Ni(PF6)2 (P-1) by r2SCAN+U+rVV10 shifted to the HSE06 gap -> absorption threshold for vertical transitions at α = 1 μm⁻¹ 6.58 eV, calculated absorption onset relative to the band gap 0.22 eV, absorption threshold for vertical transitions at α = 10 μm⁻¹ 8.16 eV, coefficient of direct absorption for 589 nm light 0.00 per μm, ideal solar cell efficiency for a 0.5 μm thick absorber with direct absorption only 0.0 %
GaNbO4 (I41md) by r2SCAN shifted to the HSE06 gap -> absorption threshold for vertical transitions at α = 1 μm⁻¹ 4.28 eV, calculated absorption onset relative to the band gap 0.83 eV, absorption threshold for vertical transitions at α = 10 μm⁻¹ 4.94 eV, coefficient of direct absorption for 589 nm light 0.00 per μm, ideal solar cell efficiency for a 0.5 μm thick absorber with direct absorption only 0.0 %
C6H8CuN6O8 (P21/c) by r2SCAN+rVV10 shifted to the HSE06 gap -> absorption threshold for vertical transitions at α = 1 μm⁻¹ 3.89 eV, calculated absorption onset relative to the band gap 0.15 eV, absorption threshold for vertical transitions at α = 10 μm⁻¹ 4.63 eV, coefficient of direct absorption for 589 nm light 0.00 per μm, ideal solar cell efficiency for a 0.5 μm thick absorber with direct absorption only 0.1 %
tetragonal Sr₂TeF₂ (I4/mmm, no. 139) by r2SCAN shifted to the HSE06 gap -> absorption threshold for vertical transitions at α = 1 μm⁻¹ 3.49 eV, calculated absorption onset relative to the band gap 0.37 eV, absorption threshold for vertical transitions at α = 10 μm⁻¹ 3.98 eV, coefficient of direct absorption for 589 nm light 0.00 per μm, ideal solar cell efficiency for a 0.5 μm thick absorber with direct absorption only 1.1 %